According to B3LYP-D4/C-PCM, TS1 (aqueous Si–O cleavage by HF2⁻, Si(OH)2F-OSi(OH)3 cluster model of SiO2) (1 further explicit water, etchant at 1 mol/L, associative path; at this point: Si-F forms) has an internuclear distance of the scissile Si–O bond to the leaving group of 1.625 Å, an imag. freq. (abs. value) of 178 1/cm, an interatomic distance r(Si-F) for the developing bond of 2.204 Å and an entering group–reaction centre–leaving group angle of 85 °.
According to B3LYP-D4/C-PCM, the 1st intermediate of Si-O cleavage by aq. H2F3⁻ (Si(OSiH3)(OH)F-OSiH3, cluster model for SiO2) (3 further explicit waters, etchant at 1 mol/L, associative path; at this point: adduct) has an internuclear distance of the scissile Si–O bond to the leaving group of 1.681 Å.